Calculated properties

formula; case; functional; remark; NQCC C_Q for ¹⁷O [MHz]
amorphous In-Zn oxide (In:Zn = 1:2); O atom (bonded to 1 In and 3 Zn at 1.90 to 2.24 Å), defect-free, quenched sample 7; LAK on r2SCAN geometries; "such values missed their lab check; a learned potential made the glass"; 3.45